r²SCAN+rVV10 gives Ni$_{5}$Si$_{2}$ [Cccm, #66] a density of states within about 0.4 eV of the Fermi energy of 0.571 states/eV per atom. r²SCAN+SOC gives a neutral Te vacancy in Ti6PtTe2 [P-62m] (27-atom cell) a density of states within about 0.4 eV of the Fermi energy of 0.977 states/eV per atom. TPSS predicts that a neutral missing Si atom (next to 1 Mo, 5 Si and 4 W) in ordered W$_{0.75}$Mo$_{0.25}$Ge$_{0.5}$Si$_{1.5}$ [Pm, #6] (24-atom cell) has a density of states within about 0.4 eV of the Fermi energy of 0.377 states/eV per atom. r²SCAN+SOC gives Ti-site Mo in TiNi$_{4}$Cu [F$\bar{4}$3m, #216] (1 in 4) a density of states within about 0.4 eV of the Fermi energy of 0.737 states/eV per atom. r²SCAN+SOC gives Pt-site Pb in Cr3Si-type Mo$_{3}$Pt (1 in 8) a density of states within about 0.4 eV of the Fermi energy of 0.915 states/eV per atom. mBEEF predicts that Y$_{2}$Ir$_{3}$PdGa$_{4}$ [C222, #21] has a density of states within about 0.4 eV of the Fermi energy of 0.514 states/eV per atom. r²SCAN gives Sb substituting for Pt in fluorite-type PtAl2 [Fm-3m] (1 in 16) a density of states within about 0.4 eV of the Fermi energy of 0.349 states/eV per atom. GGA-PBEsol predicts that Ti₄AuInN₂ [P-6m2] has a density of states within about 0.4 eV of the Fermi energy of 0.539 states/eV per atom.